DFT results

1. chromium sulfide (CrS) in P6_3/mmc, biaxial ε∥ = -1.2%, (0001) plane: PBEsol+DMFT largest screened d-shell local moment in the paramagnetic phase 2.715 Bohr magnetons, maximum equal-time d-shell moment 3.124 Bohr magnetons